DFT results

r2SCAN, with independent particles gives monoclinic BiSc6Se5 (C2/m, #12) a k_film(365 nm) of 1.58 and a Re(ñ) of the film at 365 nm of 2.18. r2SCAN+rVV10, with independent particles predicts that trigonal HgPt2Te3 (P-3m1, #164) has a k_film(365 nm) of 2.66 and a Re(ñ) of the film at 365 nm of 1.95.